Simulation summary

formula, symmetry, system, functional, remark, defect formation energy [eV], observed
TiZrSi2, Pmc21, "neutral Ti_Zr, relative to the pure elements, supercell of 32 atoms", DFT-PBEsol, -, 0.33, -
Ga8Se7S, P3m1, "neutral S-on-Ga antisite (site 8 of 8), 48-atom cell, from the pure elements", PET-OMat-S+D3(BJ) (machine-learned potential), -, 2.13, -
K2BrCl, P4/mmm, "neutral Va_Br, relative to the pure elements, supercell of 32 atoms", DFT (r2SCAN), -, 4.61, -
GaN, P63mc, "neutral N vacancy, under +3.6% of biaxial strain in the (0001) plane, 36-atom cell, N-rich", DFT (LDA), doubtful: it includes the strain energy of another functional's geometry, 4.57, -
W2NbGeSi5, Cm, "neutral Va_Si (site 5 of 5), relative to the pure elements, supercell of 27 atoms", DFT (r2SCAN), -, 2.92, -
Sn2GeSe6, C2/m, "neutral Va_Sn, relative to the pure elements, supercell of 27 atoms", revPBE+D3(BJ), doubtful: it includes the strain energy of another functional's geometry, 2.70, -
α-quartz SiO2, P3121, "neutral O vacancy, 27-atom cell, Si-rich", DFT-PBE, -, 1.11, -
MnRbSb, P4/nmm, "neutral Va_Sb, (001) biaxial strain ε = -1.5% (indexed on the ordered crystal's axes), 24 atoms per cell, elemental reference states", DFT-PBE, doubtful: it includes the strain energy of another functional's geometry, 3.36, -
CsSb2S4, P-1, "neutral Va_Sb (site 2 of 2), relative to the pure elements, supercell of 28 atoms", DFT-PBE, -, 2.65, -
t-tellurium, -, "neutral Va_Te, relative to the pure elements, supercell of 27 atoms", rev-vdW-DF2, "doubtful: the k-mesh, or the interpolation on it, may be too coarse", 1.19, "Te (P3121): vacancy formation energy = 0.8 eV (single crystal, approximate, from quenched-in acceptor concentration attributed to vacancies, quenching)"
Nb3HfC4, R-3m, "neutral Va_Nb (site 1 of 2), relative to the pure elements, supercell of 32 atoms", DFT-PBEsol, -, 6.22, -
YSi2TaO8, I-4m2, "neutral Va_O (site 1 of 2), relative to the pure elements, supercell of 36 atoms", DFT-PBEsol, -, 5.71, -